Simulation summary

Calculations on Ba₃Hf₃Sb₅P (#8) with HSE06 yield a density of states within about 0.4 eV of the Fermi level of 0.163 states/eV per atom and an energy of mixing from BaHfP2 and BaHfSb2 in the R-3m structure of 16.70 meV/atom.